Calculations on the neutral Ga vacancy (site 2 of 2) in InGa5As6 (P31m) (36-atom supercell, elemental reference states) with PW91 (remark: doubtful: it includes the strain energy of another functional's geometry) yield a formation energy of 2.5 eV.
With MACE-MPA-0+D3(BJ) (machine-learned potential), we obtain for a neutral Se antisite on the S site (site 4 of 4) in ordered MoSSe0.75Te0.25 (P3m1) (36-atom supercell, elemental reference states) a formation energy of 0.4 eV.
Calculations on the neutral Si vacancy (site 4 of 7) in Ge5Si7 (P3m1) (48-atom supercell, Si-rich conditions) with PBE yield a formation energy of 3.0 eV.
With revTPSS, we obtain for a neutral Si antisite on the Sn site (site 2 of 3) in ordered Si0.5Ge0.25Sn0.25 (Cm) (36-atom supercell, elemental reference states) (remark: doubtful: it includes the strain energy of another functional's geometry) a formation energy of 0.0 eV.